- rhombohedral ZnCr$_2$C (R$\bar{3}$m): SevenNet-0 (machine-learned potential) shear modulus (VRH average) 50.72 GPa, E$_{Hill}$ 137.1 GPa, single-crystal elastic constant C11 227.7 GPa, single-crystal elastic constant C12 117.2 GPa, single-crystal elastic constant C13 114.8 GPa, single-crystal elastic constant C33 232.9 GPa
- orthorhombic PtRh$_7$ (Fmm2): PET-OMat-S (machine-learned potential) shear modulus (VRH average) 79.31 GPa, E$_{Hill}$ 215.4 GPa, polycrystalline Poisson's ratio ν (Hill average) 0.358, polycrystalline longitudinal elastic wave velocity v$_l$ 5.195 km s⁻¹, polycrystalline transverse sound velocity 2.444 km s⁻¹, θ$_D$ from the mean sound velocity 337.3 K
- monoclinic NiLiBaF$_6$ (C2): MACE-MPA-0 (machine-learned potential) (remark: doubtful) shear modulus (VRH average) 22.31 GPa, E$_{Hill}$ 57.46 GPa, polycrystalline Poisson's ratio ν (Hill average) 0.288, polycrystalline longitudinal elastic wave velocity v$_l$ 4.455 km s⁻¹, polycrystalline transverse sound velocity 2.431 km s⁻¹, θ$_D$ from the mean sound velocity 323.8 K
- rhombohedral BiBa$_2$Br (R$\bar{3}$m): r²SCAN shear modulus (VRH average) 12.39 GPa, E$_{Hill}$ 31.08 GPa, single-crystal elastic constant C11 42.94 GPa, single-crystal elastic constant C12 14.69 GPa, single-crystal elastic constant C13 14.94 GPa
- orthorhombic WN (Pnma): CHGNet 0.3.0 (machine-learned potential) shear modulus (VRH average) 87.60 GPa, E$_{Hill}$ 240.8 GPa, polycrystalline Poisson's ratio ν (Hill average) 0.374, polycrystalline longitudinal elastic wave velocity v$_l$ 5.250 km s⁻¹, polycrystalline transverse sound velocity 2.352 km s⁻¹, θ$_D$ from the mean sound velocity 362.2 K; vs experiment: WN (phase not stated): Young's modulus 390 GPa (single crystal)
- tetragonal NiFe$_5$Mn$_2$ (P4mm): MEAM (force field) shear modulus (VRH average) 65.94 GPa, E$_{Hill}$ 174.0 GPa, single-crystal elastic constant C11 196.7 GPa, single-crystal elastic constant C12 147.5 GPa, single-crystal elastic constant C13 133.6 GPa, single-crystal elastic constant C33 223.5 GPa
- monoclinic InCa$_5$ (C2/m): PET-OMat-S (machine-learned potential) shear modulus (VRH average) 12.10 GPa, E$_{Hill}$ 29.83 GPa, polycrystalline Poisson's ratio ν (Hill average) 0.233, polycrystalline longitudinal elastic wave velocity v$_l$ 3.874 km s⁻¹, polycrystalline transverse sound velocity 2.286 km s⁻¹, θ$_D$ from the mean sound velocity 224.9 K
- tetragonal Ni$_4$Fe$_3$Co (P4/mmm): PET-OMat-S (machine-learned potential) shear modulus (VRH average) 86.24 GPa, E$_{Hill}$ 222.2 GPa, single-crystal elastic constant C11 338.3 GPa, single-crystal elastic constant C12 34.92 GPa, single-crystal elastic constant C13 138.7 GPa, single-crystal elastic constant C33 279.3 GPa
- tetragonal IrRbCsCl$_4$Br$_2$ (I$\bar{4}$m2): PET-OMat-S (machine-learned potential) shear modulus (VRH average) 4.69 GPa, E$_{Hill}$ 12.10 GPa, single-crystal elastic constant C11 17.71 GPa, single-crystal elastic constant C12 5.90 GPa, single-crystal elastic constant C13 7.18 GPa, single-crystal elastic constant C33 11.65 GPa
- trigonal Ga$_4$Ni (P3$_1$21): SevenNet-l3i5 (machine-learned potential) shear modulus (VRH average) 16.35 GPa, E$_{Hill}$ 45.18 GPa, single-crystal elastic constant C11 90.48 GPa, single-crystal elastic constant C12 50.88 GPa, single-crystal elastic constant C13 52.78 GPa, single-crystal elastic constant C33 78.35 GPa
- L12 Rh$_3$Ta: PET-OMat-S (machine-learned potential) shear modulus (VRH average) 149.3 GPa, E$_{Hill}$ 374.4 GPa, single-crystal elastic constant C11 392.8 GPa, single-crystal elastic constant C12 183.5 GPa, single-crystal elastic constant C44 189.6 GPa, polycrystalline Poisson's ratio ν (Hill average) 0.254
- trigonal Zn$_2$Be$_2$S$_3$Se (P3m1): PET-MAD-S 1.6 (machine-learned potential) shear modulus (VRH average) 43.35 GPa, E$_{Hill}$ 109.8 GPa, single-crystal elastic constant C11 133.6 GPa, single-crystal elastic constant C12 52.19 GPa, single-crystal elastic constant C13 40.45 GPa, single-crystal elastic constant C33 171.8 GPa
- cubic perovskite BaSiO$_3$ (Pm$\bar{3}$m): GGA-PBEsol shear modulus (VRH average) 137.1 GPa, E$_{Hill}$ 334.9 GPa, single-crystal elastic constant C11 291.8 GPa, single-crystal elastic constant C12 154.5 GPa, single-crystal elastic constant C44 217.2 GPa
- monoclinic PAs$_3$Te$_6$ (P2$_1$/m): PET-MAD-S 1.6 (machine-learned potential) shear modulus (VRH average) 6.33 GPa, E$_{Hill}$ 16.41 GPa, polycrystalline Poisson's ratio ν (Hill average) 0.296, polycrystalline longitudinal elastic wave velocity v$_l$ 2.025 km s⁻¹, polycrystalline transverse sound velocity 1.091 km s⁻¹, θ$_D$ from the mean sound velocity 114.3 K
- Ti2CoPt2CuAl2 (P-4m2): PET-OMat-S (machine-learned potential) (remark: not the ground state) shear modulus (VRH average) 30.24 GPa, E$_{Hill}$ 85.50 GPa, single-crystal elastic constant C11 259.7 GPa, single-crystal elastic constant C12 80.89 GPa, single-crystal elastic constant C13 156.2 GPa, single-crystal elastic constant C33 181.1 GPa
- Sc2BiS (R-3m): MACE-MPA-0 (machine-learned potential) shear modulus (VRH average) 36.56 GPa, E$_{Hill}$ 94.52 GPa, single-crystal elastic constant C11 110.8 GPa, single-crystal elastic constant C12 43.02 GPa, single-crystal elastic constant C13 65.31 GPa, single-crystal elastic constant C33 123.5 GPa
- FeIn3 (P42/mnm): PET-OMat-S (machine-learned potential) shear modulus (VRH average) 39.80 GPa, E$_{Hill}$ 101.7 GPa, single-crystal elastic constant C11 122.9 GPa, single-crystal elastic constant C12 51.41 GPa, single-crystal elastic constant C13 60.01 GPa, single-crystal elastic constant C33 99.40 GPa
- tetragonal AgRbC$_2$ (P4$_2$/mmc), on the lattice of CsAgC2: r²SCAN shear modulus (VRH average) 10.49 GPa, E$_{Hill}$ 26.74 GPa, single-crystal elastic constant C11 128.1 GPa, single-crystal elastic constant C12 1.31 GPa, single-crystal elastic constant C13 2.08 GPa
- rhombohedral NbMo$_3$C$_2$N$_2$ (R$\bar{3}$m): PET-MAD-S 1.6 (machine-learned potential) shear modulus (VRH average) 47.40 GPa, E$_{Hill}$ 134.0 GPa, single-crystal elastic constant C11 349.7 GPa, single-crystal elastic constant C12 183.6 GPa, single-crystal elastic constant C13 222.7 GPa, single-crystal elastic constant C33 377.9 GPa
- tetragonal In$_3$GaAs$_3$Bi (P4/mmm): PET-OMAD-S (machine-learned potential) shear modulus (VRH average) 21.05 GPa, E$_{Hill}$ 56.58 GPa, single-crystal elastic constant C11 88.49 GPa, single-crystal elastic constant C12 71.37 GPa, single-crystal elastic constant C13 21.24 GPa, single-crystal elastic constant C33 138.9 GPa
- monoclinic Zn$_2$CsI$_5$ (C2): PET-OMat-S (machine-learned potential) shear modulus (VRH average) 2.95 GPa, E$_{Hill}$ 7.47 GPa, polycrystalline Poisson's ratio ν (Hill average) 0.266, polycrystalline longitudinal elastic wave velocity v$_l$ 1.514 km s⁻¹, polycrystalline transverse sound velocity 0.856 km s⁻¹, θ$_D$ from the mean sound velocity 78.92 K
- hexagonal Sn$_2$RhHf$_6$ (P$\bar{6}$2m): SevenNet-0 (machine-learned potential) shear modulus (VRH average) 12.49 GPa, E$_{Hill}$ 36.06 GPa, single-crystal elastic constant C11 126.2 GPa, single-crystal elastic constant C12 113.3 GPa, single-crystal elastic constant C13 100.5 GPa, single-crystal elastic constant C33 107.9 GPa
- Ta6TiRu (I4/mmm): PET-MAD-S 1.6 (machine-learned potential) shear modulus (VRH average) 57.93 GPa, E$_{Hill}$ 154.4 GPa, single-crystal elastic constant C11 234.7 GPa, single-crystal elastic constant C12 112.8 GPa, single-crystal elastic constant C13 116.4 GPa, single-crystal elastic constant C33 224.1 GPa
- trigonal Al$_2$CuNi$_3$Hf$_2$ (P3m1): SevenNet-0 (machine-learned potential) shear modulus (VRH average) 36.77 GPa, E$_{Hill}$ 102.1 GPa, single-crystal elastic constant C11 207.9 GPa, single-crystal elastic constant C12 136.0 GPa, single-crystal elastic constant C13 119.4 GPa, single-crystal elastic constant C33 211.0 GPa